{"compound": "reaction Sc(Me-amd)Cp2* → ScCp2* + Me-amd* on Al/Sc-terminated Al3Sc(111) precovered with 2.0 Me-amd per nm²", "system": "2.03 nm² cell, Me-amd: N,N'-dimethylacetamidinate", "method": "rev-vdW-DF2", "breaking Sc-N bond distance at the TS [Å]": 2.98, "magnitude of the TS imaginary frequency with the slab atoms held fixed [cm⁻¹]": 57, "net Bader charge of the adsorbate at the transition state [e]": -1.87, "ZPE(TS) − ZPE(reactant state) [eV]": -0.04}